Simulation summary

La2GaSb (Cmcm)
functional: r2SCAN+rVV10
mean Bader basin volume (La): 25.8 Å³
mean Bader basin volume (Ga): 32.6 Å³
mean Bader basin volume (Sb): 44.3 Å³